{"compound": "Li3MoO3F3", "space_group": "R3", "method": "r2SCAN+D3(BJ)-ATM", "lowest zone-center optical phonon frequency (negative if imaginary) [cm^-1]": 166.6, "mean electronic dielectric constant ε_∞": 2.866, "orientationally averaged refractive index in the long-wavelength limit": 1.693, "signed birefringence (n_ε − n_ω)": -0.137}